[r²SCAN+rVV10] bare, unpassivated (-111) surface of the monoclinic polymorph of ZrO2, C atom (bonded to 3 H and Si; one of 6 alike) of intact adsorbed SiMe3(NHSiMe3), coverage 0.75 per nm² (remark: at best metastable, as a reacted form is lower): distance from C to its nearest bonded H neighbour = 1.09 Å, largest bond length d(C–H) = 1.10 Å, C–Si bond length = 1.88 Å, z coordinate relative to the highest non-hydrogen atom of the slab without adsorbate = 4.2 Å
[HSE06-D3(BJ)//r²SCAN+rVV10 with a ωB97M-V cluster correction] H-terminated Si(110), reaction GeCl4(g) + H* → GeCl3* + HCl(g) (exchange with a surface group; the two bonds swap partners) at a surface Si atom, 1.25 nm² cell (remark: not checked against measurements): transition-state energy above the adsorbed reactants = 2.68 eV, transition-state energy relative to the separated reactants = 2.28 eV, reverse activation energy relative to the adsorbed products = 2.58 eV, largest energy rise from any state to any later state along the reaction coordinate, including product desorption = 2.68 eV
[harmonic transition-state theory on RPBE//rev-vdW-DF2] reaction CH2CHCCH2* + O* → CH2CHCCH* + OH* on the Rh(211) surface: log10 of the forward reaction rate per site in s⁻¹ at unit coverages and 200 °C = 2.0, log10 of the forward reaction rate per site in s⁻¹ at unit coverages and 300 °C = 3.9, log10 of the forward reaction rate per site in s⁻¹ at unit coverages and 400 °C = 5.2, log10 of the site-normalized backward rate constant in s⁻¹ at unit coverages, 300 °C = -1.2
[a collision-limit estimate on r²SCAN-D4//PBE0-D3(BJ)] gas-phase reaction Zr(NMe2)3(OAc) → Zr(NMe2)3 + OAc (remark: not checked against measurements; the functionals disagree widely): common logarithm of an upper bound on the high-pressure-limit rate constant in s⁻¹ at 200 °C = -36.2, common logarithm of an upper bound on the high-pressure-limit rate constant in s⁻¹ at 300 °C = -26.5, common logarithm of an upper bound on the high-pressure-limit rate constant in s⁻¹ at 400 °C = -19.6
[B3LYP-D4/C-PCM] first transition state in the aqueous cleavage of the Si-O bond of Si(OH)2F-OSiH3 (a cluster model of SiO2) by acid hydrolysis with H3O⁺, 4 further explicit waters, etchant at 1 mol/L, associative path; at this point: Si-O forms: d(Si–O) for the bond to the leaving group = 1.617 Å, imaginary frequency (absolute value) = 144 1/cm, forming Si–O bond distance = 2.338 Å, angle θ between the incipient bond and the bond to the leaving group (LG) = 81 degrees
[ωB97M-V/SMD//B3LYP-D4 with no outer waters] neutral complex [OsO4] in water, tetrahedral, singlet: E_HOMO = -12.229 eV, lowest unoccupied molecular orbital (LUMO) energy (state may be diffuse) = -1.746 eV, continuum solvation free energy ΔG_solv = -42.8 kJ mol⁻¹, μ = 0.00 D
[RPBE ΔSCF on r²SCAN+rVV10 geometries] Ir(111)-(2×2) with 0.25 ML of O in fcc sites, surface Ir atom (bonded to 9 Ir, and to F of the adsorbate; 1.2 Å below the adsorbate-free surface's top heavy atom) beside intact adsorbed ClF3, coverage 0.98 per nm² (remark: its lab check passed, but had no case like this; partly dissociated, with a bond stretched by over 18%; at best metastable, as a reacted form is lower): BE(Ir 4f7/2) relative to the Fermi edge with single-line experimental calibration = 60.59 eV, Ir 4f7/2 binding energy shift relative to the substrate peak = -0.22 eV
[r²SCAN+rVV10] HF on am-SiO2 with a surface OH concentration of 4.1×10¹⁴ cm⁻², coverage 0.69 per nm², intact (remark: one small patch, and a learned potential made the glass; the surface is metastable, as it has a lower form): adsorption-induced deformation energy of the surface = 0.07 eV, deformation energy of the adsorbate = 0.04 eV, interaction energy of the deformed adsorbate and surface = -0.84 eV, dispersion component of the adsorption energy from the nonlocal correlation functional = -0.07 eV, ΔZPVE upon adsorption = 0.08 eV, highest harmonic wavenumber of the adsorbate = 3288 1/cm
[r2SCAN] AlN [P63mc, hexagonal], ordered Y-for-Al substitution (1 per 6 Al sites), wurtzite structure, neutral Al5YN6 cell of symmetry P31m, in tension along [0001], other stresses relaxed: strain energy at 1% tensile strain = 1.0 meV atom⁻¹, strain energy at 2.5% tensile strain = 6.4 meV atom⁻¹, strain energy at 5% tensile strain = 25.4 meV atom⁻¹, strain energy at 7.5% tensile strain = 56.5 meV atom⁻¹, strain energy at 10% tensile strain = 98.3 meV atom⁻¹, strain energy at 12.5% tensile strain = 148.9 meV atom⁻¹
[r²SCAN-D4//ωB97X-D3(BJ)] dissociative electron capture by gaseous NbF5(C2H4) to give NbF4(C2H4)⁻ and atomic fluorine (remark: not checked against measurements): 0 K thermochemical threshold energy = 2.81 eV
[HSE06 + transition-state theory with a kT/h prefactor] oxygen vacancy (V_O) close to the interface between amorphous Al2O3 and amorphous InGa3Zn2O8, 1.7 Å into the amorphous InGa3Zn2O8 from interface 2, total charge +2, reaction: H in the O vacancy + H on a nearby anion → the vacancy + H2 (remark: one path at one site in one model; an end point may not be fully relaxed; may include a change elsewhere in the stack; not checked against measurements): decadic logarithm of the ZPVE-corrected rate constant of the reverse reaction in s⁻¹ at 125 °C = 1.4, decadic logarithm of the ZPVE-corrected rate constant of the reverse reaction in s⁻¹ at 400 °C = 6.4
[scalar-relativistic MP2] an isolated pair of neutral Fe and La atoms, lowest electronic state found, relative to the separate atoms (remark: not checked against measurements; far from CCSD(T), as second order isn't enough): energy relative to the separated atoms at R = 1.3 Å = 23.72 eV, energy relative to the separated atoms at R = 1.4 Å = 10.62 eV
[rev-vdW-DF2] WOCl4 on tetragonal WSi2(112) with Si termination (remark: this method missed its lab check; some starts fell apart, so it may be short-lived): adsorption energy E_ads (negative = bound) = -2.32 eV, E_form using solid W and HCl, H2O and H2 gases as references = -3.65 eV
[DD-PBE0 + transition-state theory with r²SCAN prefactors] interstitial H in amorphous In-Ga-Zn-O with an In:Ga:Zn atomic ratio of 5:1:3, 168-atom sample no. 5 (remark: a learned potential made the glass; the activation energy is too high, to judge by measurements): log₁₀(D / cm² s⁻¹) in charge state +1 at 100 °C = -22.6, log₁₀(D / cm² s⁻¹) in charge state +1 at 200 °C = -17.8, log₁₀(D / cm² s⁻¹) in charge state +1 at 300 °C = -14.6, log₁₀(D / cm² s⁻¹) in charge state +1 at 400 °C = -12.4
[r2SCAN] V_O near the interface of an amorphous Al2O3 layer on bixbyite In2O3(001), 2.5 Å into the bixbyite In2O3 from interface 2, total charge +1, reaction: H in the O vacancy → the vacancy + H on a nearby anion (remark: one path at one site in one model; the products have a lower arrangement; not checked against measurements): reverse barrier = 0.67 eV, reaction energy (negative = exothermic) = 1.07 eV
[r²SCAN on r²SCAN+rVV10 geometries] amorphous Si3N4 with NH2 and NH surface densities of 4.3 and 4.3 nm⁻², respectively, surface N atom (bonded to H and Si, and to O of the adsorbate; 0.5 Å below the adsorbate-free surface's top heavy atom) beside reacted O2 (split into O (on N) and O (on Si)), coverage 0.86 per nm² (remark: one small patch, and a learned potential made the glass; the surface is metastable, as it has a lower form; other products may be lower): Bader charge on N in the ground state = -0.85 e
[scalar-relativistic Hartree-Fock] an isolated pair of neutral Fe and Ag atoms, lowest electronic state found, head-on collision, by centre-of-mass energy (remark: not checked against measurements): turning-point distance for a collision energy of 1000 eV = 0.606 Å, turning-point distance for a collision energy of 3000 eV = 0.4301 Å
[RPBE//rev-vdW-DF2] reaction BH3* + F* → BH2* + HF* on the Mo(111) surface: activation energy relative to the separately adsorbed reactants = 1.41 eV
[DD-r²SCAN] 4H-SiC [P63mc, hexagonal], mercury on the silicon site (Hg_Si), on the hexagonal site of Si, net spin 2 μB at charge 0 and 1 μB at charge -1 (remark: such barriers missed their lab check, and real ones can be far lower): Marcus barrier for valence-band hole capture by the -1 charge state = 0.71 eV
[HSE06] V_O defect in a stack of a-SiO2 sandwiched between TiN(001) electrodes, with added O at an areal density of 1.7 nm⁻², 8.3 Å from the electrode's outer plane at interface 2, in the amorphous SiO2, at a site bonded to 2 Si, 8.6×10¹³ per cm² (remark: one site in one model; not checked against measurements): formation energy with the electron reservoir at the electrode Fermi level and O2 molecules as the atomic reservoir = 6.37 eV, scavenging energy of this site's O into the electrode onto an inner N site, the displaced N moving towards or into the interface (negative if favorable) = 4.80 eV, O scavenging energy, site to pre-existing electrode N vacancy (negative if favorable) = 2.23 eV, O transfer energy from this site to the nearer interface (negative = favourable) = 2.13 eV
[B3LYP-D4/C-PCM] the fifth transition state in the aqueous cleavage of the Si-N bond of Si(NH2)3-N(CH3)SiH3 (a cluster model of SiCN) by acid hydrolysis with H3O⁺, 3 further explicit waters, etchant at 1 mol/L, associative path; at this point: H transfer: d(Si–N) for the bond to the leaving group = 1.905 Å, imaginary frequency (absolute value) = 966 1/cm
[ωB97M-V//ωB97X-D3(BJ)] dissociative ionization of gaseous BBr2 into BBr + Br⁺ + 2 e⁻ by electron impact (remark: not checked against measurements): 0 K thermochemical threshold energy = 14.33 eV
[harmonic transition-state theory on rev-vdW-DF2] SiH2F_ads → SiH2_ads + F_ads step on the Ru/Si-terminated surface of CsCl-type RuSi(110) (remark: this method missed its lab check on barriers): log10 k_fwd (s⁻¹) at 200 °C = 3.3, log10 k_fwd (s⁻¹) at 300 °C = 4.9, log10 k_fwd (s⁻¹) at 400 °C = 6.1, log10 of the site-normalized backward rate constant in s⁻¹ at unit coverages, 300 °C = 12.3
[r2SCAN] amorphous indium zinc oxide with an atomic In:Zn ratio of 5:1, Zn atom (bonded to 5 O at 1.99 to 2.25 Å), defect-free, quenched sample 2 (remark: such values missed their lab check; a learned potential made the glass): nuclear quadrupole coupling constant C_Q of ⁶⁷Zn = 21.4 MHz, EFG asymmetry parameter η = 0.79